Calculated properties

optPBE-vdW predicts that KYO2 in P6_3/mmc has a ΔHf of -3.0 eV/atom. PET-OMAD-S (machine-learned potential) predicts that ScAgSe2 in P-3m1 (at 3 GPa) has a mean phonon thermal conductivity κph at a temperature of 300 K of 1.429 W/(m K), a κph(300 K) perpendicular to the c axis of 1.534 W/(m K), a lattice thermal conductivity in the c direction at room temperature of 1.220 W/(m K) and an isotropic average of the lattice thermal conductivity tensor at room temperature in the absence of isotopic disorder of 1.433 W/(m K). vdW-DF3-opt1 gives Cd2Zn2SeTe3 in P3m1 a ΔHf of -0.4 eV/atom. B1WC predicts that TiSnS4 in I-4 (with the lattice vectors of HfSnS4) has a calculated min. direct gap of 2.186 eV. PBEsol predicts that Al5P4As in I-4m2 (-2.4% uniaxial strain along [100]) has an elastic strain energy of 4.724 meV atom⁻¹ and a σ (uniaxial, tension positive) of -2.999 GPa. CHGNet 0.3.0 (machine-learned potential) predicts that NaAgAl2S4 in I-4 ((001) biaxial strain, ε = +1%) has an elastic strain energy of 0.412 meV atom⁻¹ and an average in-plane stress (σxx + σyy)/2 (tensile > 0) of 0.267 GPa. r2SCAN predicts that ZrCuIn in P6_3mc (with the lattice vectors of ZrAuIn) (remark: without LO-TO splitting) has a maximum zone-center phonon frequency (no LO-TO splitting) of 172 1/cm. PET-MAD-S 1.6 (machine-learned potential) gives Mo2RhCo in Pmmm (+3.6% [001] uniaxial strain) a lowest optical-branch frequency at the BZ center (negative for an imaginary mode) of 120.1 1/cm. GFN1-xTB (tight binding) predicts that CV2 in P-3m1 has a lowest optical-branch frequency at the BZ center (negative for an imaginary mode) of 148.4 1/cm. vdW-DF2 gives CsH2N in Cm (+2% biaxial strain in the (100) plane) (remark: without LO-TO splitting) a maximum zone-center phonon frequency (no LO-TO splitting) of 3297 1/cm. PBEsol gives Sc4In2AlN7 in R3m a ΔHf of -1.3 eV/atom. HSE06 gives Al2O3 in Cmc21 (+3% biaxial strain in the (001) plane, other dimensions held) a calculated min. direct gap of 5.641 eV. Experiment gives unstrained Al2O3 (hR10, R-3c) a band gap of 8.7 eV (ceramic, >99% purity).